First-principles data

K2GdCuMo2O10 in P-1, compare: mixture by RPBE against the same mixture => energy above the competing-phase mixture (RPBE) 30 meV per atom
Gd₂KCl₄F₃ in Cmmm by r²SCAN => modulus of rigidity (G) 21 GPa, E 55 GPa
SnAg₂SiSe₄ in I222 by r²SCAN+rVV10 => formation energy from the elements -0.32 eV/atom
PbCs₃O₃I in P6₃/m by r²SCAN with spin-orbit coupling => spin splitting at the top of the valence band with the r2SCAN meta-GGA 0.000 meV, r2SCAN Rashba coefficient αR at the valence band maximum 0.00 eV Å, conduction-band-edge spin splitting calculated with r²SCAN 0.000 meV, αR (CBM, r2SCAN) 0.00 eV Å, ΔE_valley (VBM, r2SCAN) 0.000 meV
BeCO₃ in P4₁22 by the Bethe-Salpeter equation (on r²SCAN's bands) => lowest singlet exciton binding energy from the Bethe–Salpeter equation 3.629 eV, energy separation from S1 to the first bright excitonic state 1780 meV, total oscillator strength of the lowest bright exciton 8.13 per nm³, first bright exciton's oscillator strength in its most strongly absorbed polarisation 24.4 per nm³, energy of the lowest singlet exciton relative to the lowest triplet 442.8 meV
CdNH₃I₂ in R3m by optB86b-vdW => net magnetic moment μ 0.00 μB/atom
BrF in Cc by r²SCAN+rVV10 => calculated minimum direct band gap 1.85 eV
Zr4Ru4Ir3As6 in I4/mmm by PBE => net magnetic moment μ 0.00 μB/atom
Co₂KSeS in I4mm by r²SCAN (remark: the magnetic order is undecided) => net magnetic moment μ 0.00 μB/atom
AlLiKRbF₆ in F4̄3m by r²SCAN => formation energy from the elements -3.47 eV/atom
Bi₂CsF₇ in Fm3̄m by HSE06 => calculated minimum direct band gap 2.39 eV
V₃RbO₆ in P1̄ by r²SCAN+U => formation energy from the elements -2.42 eV/atom
Zr₂YB₅H in R3̄m by r²SCAN => net magnetic moment μ 0.00 μB/atom
AlMoSCl4 in C2/c by r²SCAN+U+rVV10 => calculated VBM–CBM gap 1.62 eV
KCrO2 in R3m by PBE => density 4.15 g/cm3, decomposition energy ΔEd (compound minus competing phases) 62 meV per atom, E_coh 4.53 eV/atom
Al₄InAs₅ in I4̄ by r²SCAN => density 4.16 g/cm3, decomposition energy ΔEd (compound minus competing phases) 2 meV per atom, E_coh 3.69 eV/atom
CdCuK₂F₆ in P4/mmm by r²SCAN => calculated minimum direct band gap 0.50 eV
Co₂AsO₅H in Cc by r²SCAN+U => formation energy from the elements -1.33 eV/atom
Fe₂Mn₃Se₆ in C2, transition: Curie by r²SCAN linear response => linear-response Curie–Weiss temperature ΘCW -1237 K
VRb₃F₅ in P4/mmm, double counting: following, kelvin: 600 by PBEsol+DMFT at 600 K => magnetic-ion share of the DMFT DOS at the gap edge where that share is smaller (0 if gapless or if a wide band sets the gap) 0.0 %
K2NaTaSe6 in P-42m by r²SCAN => mean atomic volume 30.5 Å^3/atom
RbInSe2 in I4/mcm by DD-RSH-CAM with spin-orbit coupling => calculated VBM–CBM gap 3.20 eV
CsCrF4 in P-62m by r²SCAN+U+rVV10 => net magnetic moment μ 0.00 μB/atom
CsK2Sb in Fm-3m by HSE06 => mean atomic volume 40.8 Å^3/atom